1. W (110), bare, reaction C6H9* + H2 → BuCCH + H* at a full inhibitor layer of 1-hexyne (bound by BuCCH → C6H9* + ½ H2; 5.4 per nm²), 10 Pa gas pressure, 1.48 nm² cell: transition-state theory on r²SCAN+rVV10 (remark: this method missed its lab check on layers' densities and losses) E_a,des of the gaseous product at 250 °C (Arrhenius) 4.17 eV, lg(A/s⁻¹), desorption of the gaseous product, T = 250 °C 20.5, log10(k_des/s⁻¹) of the gaseous product at 250 °C -19.6